First-principles data

| crystal | symmetry | method | result |
|---|---|---|---|
| orthorhombic ScHf$_{2}$Ni$_{4}$Si$_{4}$ | Immm | DFT (r2SCAN) | N(E$_{F}$) with SOC 0.57 per eV per atom; atomization energy per atom with SOC 5.69 eV atom⁻¹ |
| trigonal GdAg$_{2}$CrO$_{4}$ | P$\bar{3}$m1 | r²SCAN+U shifted to the HSE06 gap | zero-frequency electronic refractive index 2.25; clamped-ion dielectric permittivity ε(∞) 5.07; n at 589 nm 2.35; optical birefringence (λ → ∞) 0.124; birefringence at 589 nm 0.160; Abbe coefficient 16 |
| orthorhombic Mg$_{14}$AgGa | Amm2 | DFT (r2SCAN) | spectral extent of optical hyperbolicity 0.00 eV; absorptive part ε$_{2}$ of the interband dielectric function averaged from 800 to 2500 nm 84 |
| monoclinic Pd$_{6}$Au$_{2}$In | C2/m | DFT (r2SCAN) | reflectivity (450 nm) 57 %; reflectivity (550 nm) 62 %; reflectivity (633 nm) 65 %; reflectivity (650 nm) 65 % |
| rhombohedral Rb$_{3}$NaPa$_{3}$Se$_{8}$ | R$\bar{3}$m | r²SCAN+rVV10 | per-atom electron population of the occupied Rb(4p) states 6.0; occupied Rb 4p band centre relative to the VBM -12.06 eV; per-atom electron population of the occupied Pa(6d) states 2.4; per-atom electron population of the occupied Pa(5f) states 1.8; occupied Pa 5f band centre relative to the VBM -1.04 eV; per-atom electron population of the occupied Se(4p) states 4.6 |
| triclinic K$_{2}$InTiI$_{6}$ | P1 | r²SCAN+U+rVV10 | calculated minimum direct band gap 1.24 eV; calculated E$_{g}$^SOC 1.13 eV |
| monoclinic AgMn$_{6}$(P$_{3}$O$_{10}$)(P$_{2}$O$_{7}$)$_{2}$ | P2$_{1}$/m | r²SCAN+U shifted to the HSE06 gap | refractive index along the b axis at 589 nm 1.70; RI at 589 nm (34° from the c axis) 1.71; n(589 nm) at 16° from the a axis 1.71 |
| tetragonal FeCo$_{4}$Ga$_{3}$ | P4/mmm | DFT (r2SCAN) | bulk modulus K 187 GPa |
| tetragonal CaPaMo$_{2}$O$_{8}$ | I$\bar{4}$ | r²SCAN+U | electron DOS mass m$_{de}$ 7.5 m0; N$_{c}$ at 300 K 5.1e+20 cm^-3; energy separation to the next conduction band of the same spin 0.48 eV; spin splitting between the conduction band edges 0.46 eV; hole effective mass m$_{p}$* 2.7 m0; hole density-of-states effective mass 1.9 m0 |
| Sc4P3S | Pm-3m | DFT (r2SCAN) | bulk modulus K 105 GPa |
| rhombohedral BaAg$_{2}$Au | R$\bar{3}$m | DFT (r2SCAN) | ε′(633 nm) -6.6; imaginary relative permittivity (2nk) at 633 nm 7.5 |
| tetragonal Ti$_{2}$MnRh$_{2}$CuAl$_{2}$ | P$\bar{4}$m2 | DFT (r2SCAN) | bulk modulus K 193 GPa |
| tetragonal SrTaRuAs$_{2}$ | I$\bar{4}$m2 | DFT (r2SCAN) | per-atom electron population of the occupied Ta(5d) states 4.0; mean energy of the filled tantalum 5d states measured from the Fermi level -3.17 eV; per-atom electron population of the occupied Ru(4d) states 7.4; mean energy of the filled ruthenium 4d states measured from the Fermi level -2.68 eV; per-atom electron population of the occupied As(4s) states 1.6; mean energy of the filled arsenic 4s states measured from the Fermi level -11.93 eV |
| monoclinic Mg$_{4}$RhPt | C2/m | DFT (r2SCAN) | interband contribution to ε$_{2}$ at 3 eV 11; interband contribution to ε$_{2}$ at 5 eV 4.7 |
| Pd6Ag2BAs | R-3 | DFT (r2SCAN) | unscreened Drude plasma frequency ħω_p 3.23 eV; lowest of the three principal unscreened plasma energies 3.04 eV; α$_{s}$ (opaque sample) 44 %; light transmittance τ$_{v}$ of a 10 nm layer 23 %; spectral extent of optical hyperbolicity 0.00 eV; absorptive part ε$_{2}$ of the interband dielectric function averaged from 800 to 2500 nm 32 |
| tetragonal Cs$_{3}$Ga$_{4}$Al$_{5}$ | I$\bar{4}$m2 | DFT (r2SCAN) | hull distance 0.0 meV/atom; cohesion energy 2.75 eV atom⁻¹; density ρ 4.19 g/cm^3 |